rev-vdW-DF2 gives Ru(0001) with adsorbed Ru(CH<sub>2</sub>CHCH) a Bader charge on the adsorbate (net) of -0.41 e, an adsorption-induced work function change at a coverage of one adsorbate per 1.02 nm² of -0.73 eV and a highest adsorbate normal-mode frequency (harmonic approximation) of 3018 cm-1.
transition-state theory on r2SCAN+rVV10 predicts that H2O adsorbed on a full inhibitor layer of butanethiol (bound by BuSH → C4H9S* + ½ H2; 5.6 per nm²) on bare TiN(100) (1.78 nm² cell) (remark: this method missed its lab check on layers' densities and losses; includes a rearrangement of the surface) has an Arrhenius E<sub>des</sub> for intact molecular desorption at 250 °C of 0.74 eV, a base-10 logarithm of the Arrhenius A factor for non-dissociative desorption in s⁻¹ at 250 °C of 17.1, a lg(k<sub>des</sub>/s⁻¹), molecular desorption, T = 150 °C of 8.3, a lg(k<sub>des</sub>/s⁻¹), molecular desorption, T = 250 °C of 10.0, a lg(k<sub>des</sub>/s⁻¹), molecular desorption, T = 350 °C of 11.1 and a lg(k<sub>des</sub>/s⁻¹), molecular desorption, T = 450 °C of 11.9.
r2SCAN+rVV10 gives (La, Al) co-substituted perovskite SrTiO<sub>3</sub> (1 La on Sr sites and 1 Al on Ti sites per 4 formula units) (lowest arrangement found, (110) film at -2% biaxial strain, space group Pm, pseudocubic axes a ≤ b) (remark: not checked against measurements; for one orientation of the dopants; its symmetry isn't settled; omits the quantum motion that keeps real SrTiO3 non-polar; includes local shifts around the defects) a mean polar off-centring of titanium along the a axis of 0.007 Å, a b component of the average Ti polar displacement of 0.007 Å and an average polar displacement of Ti along c of 0.010 Å.
ωB97M-V//ωB97X-D3(BJ) gives the gas-phase dissociation TiCl2(NEt2) → TiCl(NEt2) + Cl (remark: not checked against measurements) a BDE at 0 K of 4.75 eV.
rev-vdW-DF2 gives HNEtMe adsorbed on Ir(111), with a quarter layer of O in fcc hollows (2×2) (coverage 0.98 per nm², intact) (remark: not checked against measurements) an electronic adsorption energy ΔE<sub>ads</sub>, exothermic negative of -1.60 eV.
DLPNO-CCSD(T)/CBS//B3LYP-D4 plus ωB97M-V/SMD solvation gives the aqueous reaction H2SO4 + Si(OH)3(OSiF3) → SiF3(OS(O)2(OH)) + Si(OH)4 (undissociated molecules at 1 mol/L in pure water, no explicit solvent) (remark: checked against only a few measurements) a Gibbs free energy of reaction at 25 °C of 49.7 kJ/mol.
r²SCAN gives C on Y's site in cubic Y2O3 in Ia-3 (on the 24d site with 6 O neighbours at a mean 2.28 Å) a Bader charge of the C atom in charge state +1 of 2.31 e, a Bader charge of the C atom in charge state -1 of 1.11 e, a Bader charge of the C atom in charge state -2 of 0.46 e and a Bader charge of the C atom in charge state -3 of -0.16 e.
r2SCAN+rVV10 gives a vacuum-separated ZrO<sub>2</sub> (011) slab containing 4 cation planes and constructed from the non-centrosymmetric orthorhombic structure (space group Pca2_1) (polar axis c, with 3 H2O taken up on each face and 1 × (H⁺ taken off on the positive face and H⁺ added on the negative face) per 38 Å² cell) (remark: not checked against measurements) an average bond length d<sub>avg</sub> of O coordinated to 3 metal atoms at the surface with negative polarization charge of 2.11 Å, an average net Bader charge of O with 3 cation neighbors at the P− surface of -1.32 e, an average M–OH bond length for OH attached to 1 metal center at the P− surface of 2.09 Å, an average QTAIM charge of OH with 1 cation neighbor at the surface with negative polarization charge of -0.68 e, a ⟨d(M–OH)⟩ for μ_2-OH on the P− face of 2.22 Å and an average Bader charge of OH coordinated to 2 cations on the negatively polarized surface of -0.71 e.
r²SCAN predicts that an In atom (bonded to 6 O; 2.92 Å from the defect) at interstitial H (charge -1; as H on metal; nearest metals Zn at 1.6 Å, Zn at 1.9 Å, In at 2.9 Å, Zn at 3.0 Å and Zn at 3.0 Å) in a-In-Zn-O (cation ratio In:Zn = 1:3) (remark: not checked against measurements; a learned potential made the glass; usually not the lowest form at this charge; without the cell's charged background, about 0.2 eV higher per unit of positive charge; with the core hole its sign may differ) has an initial-state indium 1s core-electron binding energy minus its mean value in the film without defects of 0.10 eV and an initial-state In 1s core-level binding energy shift relative to the same atom in the defect-free structure of -0.18 eV.
ωB97X-D3(BJ) gives gaseous Sn(OH)(Me-amd)⁻ (doublet, rearranged, anion of: (N,N'-dimethylacetamidinato)(hydroxo)tin) a ZPE of 3.905 eV.
r2SCAN+rVV10 gives a single Rh adatom on Rh(111) with Mo in a quarter of its top layer (remark: not checked against measurements; the program warned about an electronic state; the slab's magnetism may be an artefact; the added element's arrangement is assumed) an E<sub>d</sub> (hopping, easiest direction) of 0.838 eV.
PBEsol predicts that the silicon adatom on the C49 ZrSi<sub>2</sub>(001) face terminated by both silicon and zirconium (ideal cut) (remark: not checked against measurements; this ideal face wouldn't be stable in equilibrium) has an effective formation energy for the stoichiometric composition of the bulk at 300 °C, relative to that bulk of -0.66 eV.
r2SCAN+rVV10 predicts that AlN in the layered hexagonal phase, with the layers constrained to be flat (clamped to the wurtzite phase's (0001) plane at 0% biaxial strain) has a CN_eff(Al) of 3.5, an average bond distance of Al to its bonded neighbors of 1.821 Å, a CN_eff(N) of 3.5 and an average bond distance of N to its bonded neighbors of 1.821 Å.
LDA gives O-deficient, Mg-doped monoclinic Hf<sub>0.5</sub>Zr<sub>0.5</sub>O<sub>2</sub> (P21/c), 3.12% of cation sites holding Mg and 1.56% of O sites empty for charge neutrality (clamped to the polar phase's (111) plane at +1% biaxial strain, in its own lowest orientation, one quasi-random Zr16Hf15MgO63 cell) (remark: not checked against measurements) a short lattice constant of the pseudocubic cell of 4.891 Å, a median of the three pseudocubic lattice parameters of 5.025 Å and a maximum pseudocubic lattice parameter of 5.254 Å.
r²SCAN gives an In atom (with a share of the trapped electrons; neighbours O at 2.10, 2.15, 2.19 and 2.31 Å; nearest metal In at 2.80 Å; 2.64 Å from the defect) at interstitial H (charge -1; as a hydroxyl; nearest metals Ga at 2.4 Å, In at 2.6 Å, Zn at 2.9 Å, Ga at 3.1 Å and Ga at 3.3 Å) in amorphous In-Ga-Zn-O (In:Ga:Zn = 1:1:2) (remark: a learned potential made the glass; metals trap two of the electrons, and in HSE06 such forms are almost never as stable as charge +1; includes a lasting rearrangement of the glass) an increase in s-electron count within the atomic sphere relative to the same atom without the defect of 0.12.
RPBE ΔSCF on r2SCAN+rVV10 geometries gives an O atom (bonded to C and Ti; one of 4 alike) of gaseous tetramethoxotitanium (Ti(OMe)4) (isolated molecule) an O 1s core ionization energy (vacuum-level reference, calibrated using one measured peak) of 536.77 eV and an oxygen 1s core-electron binding energy shift (ΔCEBE) from O bonded to 2 H in gaseous H<sub>2</sub>O of -3.13 eV.
rev-vdW-DF2//r2SCAN+rVV10 predicts that the reaction C2H3O2* → C2H3O* + O* at a full inhibitor layer of acetic acid (bound by AcOH → C2H3O2* + ½ H2; 6.8 per nm²) on bare Co(0001) (1.47 nm² cell) (remark: r2SCAN+rVV10 missed its lab check on layers' densities and losses; other bonds change too) has a barrier height of 1.05 eV.
optB88-vdW//rev-vdW-DF2 predicts that the H-elimination step cyclo[C(CHCH<sub>2</sub>)CHCHCHCH]* → cyclo[C(CHCH)CHCHCHCH]* + H* on an Ni(111) slab (remark: not checked against measurements) has an energy of reaction with all species adsorbed separately of 0.05 eV.
r2SCAN with semicore states predicts that an O atom (bonded to 3 In and 1 Ga at 1.87 to 2.29 Å) in amorphous In-Ga-Zn-O (In:Ga:Zn = 3:2:1) (defect-free, quenched sample 2) (remark: such values missed their lab check; a learned potential made the glass) has a nuclear quadrupole coupling constant C_Q of ¹⁷O of 2.27 MHz.
DD-r2SCAN predicts that Mg replacing Al (Mg<sub>Al</sub>) in theta-alumina in #12 (in its lowest form at each charge) (remark: not checked against measurements) has a ΔV<sub>rel</sub> (q = -1, E<sub>F</sub> = E<sub>V</sub>) of 5.1 Å3, a defect relaxation volume in charge state -1 at E<sub>F</sub> = E<sub>CBM</sub> of -2.2 Å3, a strain derivative of the defect formation energy, dE_f/dε, for biaxial tension in the (001) plane, q = -1, E<sub>F</sub> at the VBM of -114 meV/% and a strain sensitivity of the charged-state formation energy at the VBM, q = -1, uniaxial tensile stress along [100], signed per unit tensile strain of -19 meV/%.
LC-ωPBE-D3(BJ)/SMD//B3LYP-D4 with no outer waters gives the aqueous equilibrium [Ru(H2O)6]³⁺ + C6H5N3 ⇌ [Ru(C6H5N3)(H2O)5]³⁺ + H2O (ligand, in any protonation state: benzotriazole) (remark: the same calculation in ωB97M-V/SMD missed its lab check; the method's mean absolute error on like measurements is 8.8 log units) a binding constant expressed as log10 K at 25 °C of 7.9.
r²SCAN gives a Zn atom (bonded to 5 O; 3.58 Å from the defect) at an O vacancy holding one H (charge +1; as H on metal; the missing O was bonded to 3 Ga; nearest metals Ga at 1.9 Å, Ga at 2.4 Å, Ga at 2.6 Å, Ga at 3.0 Å and Zn at 3.3 Å) in a-Ga-Zn-O (cation ratio Ga:Zn = 2:1) (remark: such values missed their lab check; a learned potential made the glass; includes a lasting rearrangement of the glass) a ⁶⁷Zn quadrupole coupling C_Q (eQV_zz/h) of 29.3 MHz and an electric field gradient asymmetry parameter of 0.30.
r2SCAN on r2SCAN+rVV10 geometries predicts that scandium replacing aluminum paired with oxygen replacing nitrogen at the 180-degree domain wall on (11-20) in wurtzite AlN (the armchair inversion boundary, charge +1, defect at (0.333, 0.667, 0) and (0.333, 0.667, -0.5) of the non-polar parent's cell, one defect per 107 Å² of wall, wall moving held flat) (remark: not checked against measurements) has a domain-wall motion barrier without the defect, for the same wall area of 2.048 eV.
PBE0-D3(BJ)//ωB97X-D3(BJ) gives gaseous MoCl(NMe2) (name: chloro(dimethylamido)molybdenum) (remark: not checked against measurements; a ground state's spin is unsure) an adiabatic electron affinity of 1.07 eV and a first VDE of the corresponding monoanion of 1.39 eV.
PBE0-D3(BJ)//ωB97X-D3(BJ) predicts that gaseous HfCp2(OH) (name: bis(cyclopentadienyl)(hydroxo)hafnium) (remark: not checked against measurements; more diffuse functions might bind the anion more; the ion is at best metastable) has an adiabatic electron affinity of -0.02 eV and a first VDE of the corresponding monoanion of 0.09 eV.
r2SCAN+rVV10 + harmonic transition-state theory on rescaled rev-vdW-DF2 geometries and vibrations predicts that C diffusion toward the bulk at the Al-terminated RuAl(100) surface (1.4 C atoms/nm², from its most stable site up to 2.15 Å deep to that 2.15 to 4.3 Å deep) (remark: not checked against measurements) has a common logarithm of the first-order rate constant (s⁻¹) at 200 °C of -2.9, a common logarithm of the first-order rate constant (s⁻¹) at 300 °C of -0.1 and a common logarithm of the first-order rate constant (s⁻¹) at 400 °C of 1.9.
r2SCAN+rVV10 predicts that Pca2₁ ZrO<sub>2</sub> with La on 6.25% and Nb on 6.25% of the cation sites (stress-free, one quasi-random Zr28La2Nb2O64 cell, uniform polarization reversal through the tetragonal structure) (remark: not checked against measurements) has an energy difference between the reversed and initial states at fixed dopant positions of -5.8 meV per formula unit and a ½ΔP on switching, c-axis component of 51.3 μC/cm2.
r2SCAN+rVV10 predicts that initially bare Cu(100), after adsorbing 3.9 H per nm² (1.01 nm² cell) (remark: this method missed its lab check on level shifts) has an electron work function of 4.59 eV and a Φ(modified) − Φ(unmodified) of 0.00 eV.
LDA on r2SCAN+rVV10 geometries gives an Y_Hf–V_O pair at the 180° domain wall lying in the (110) plane of the polar o-phase (Pca2₁) of HfO<sub>2</sub> (with the tetragonal pattern reversed and the polar layers in register, charge +1, defect at (0, 0, 0) and (0.25, -0.25, 0.25) of the non-polar parent's cell, 3-fold O site, one defect per 73 Å² of wall, wall moving with oxygen crossing the cation plane) (remark: not checked against measurements; depends on the cell's width) a domain-wall motion barrier without the defect, for the same wall area of 0.271 eV.
r²SCAN gives an In atom (with a share of the trapped electrons; neighbours O at 2.16, 2.17 and 2.17 Å; nearest metal In at 2.93 Å; 3.91 Å from the defect) at interstitial H (charge -1; as a hydroxyl; nearest metals Zn at 2.5 Å, Zn at 2.5 Å, Zn at 2.6 Å, In at 2.6 Å and In at 2.6 Å) in a-In-Zn-O (cation ratio In:Zn = 1:1) (remark: not checked against measurements; a learned potential made the glass; metals trap two of the electrons, and in HSE06 such forms are almost never as stable as charge +1; without the cell's charged background, about 0.2 eV higher per unit of positive charge; with the core hole its sign may differ) an initial-state indium 1s core-electron binding energy minus its mean value in the film without defects of 0.45 eV and an initial-state In 1s core-level binding energy shift relative to the same atom in the defect-free structure of 0.10 eV.
PBEsol ΔSCF on r2SCAN+rVV10 geometries predicts that a surface Zn atom (bonded to 3 O, and to N of the adsorbate; 1.6 Å below the adsorbate-free surface's top heavy atom) beside reacted trisilylamine (split into H8NSi3 (on O and Zn) and H (on Ga)) on clean amorphous InGaZnO<sub>4</sub> surface (coverage 0.86 per nm²) (remark: its lab check passed, but had no case like this; one small patch, and a learned potential made the glass; its calibration, in a metal, may not carry over; other products may be lower) has a Zn 2p3/2 core-level binding energy (CLBE, from the surface's pre-adsorption vacuum level, aligned to one measured peak) of 1027.31 eV.
scalar-relativistic r2SCAN gives an isolated pair of neutral Cr and Ag atoms (lowest electronic state found, spin-unrestricted) a net number of unpaired electrons at 0.7 Å of 3, a net number of unpaired electrons at 0.8 Å of 3, a net number of unpaired electrons at 0.9 Å of 3, a net number of unpaired electrons at 1 Å of 3, a net number of unpaired electrons at 1.1 Å of 3 and a net number of unpaired electrons at 1.2 Å of 3.